Computed values

Formula & Space group & Functional & Energy of mixing from Cs2Cd2Cl3Br3 and Cs2Zn2Cl3Br3 in the P-6m2 structure [meV/atom] \\
\hline
trigonal Cs$_{2}$ZnCdCl$_{3}$Br$_{3}$ & P3m1, trigonal & DFT-PBE & 3.013 \\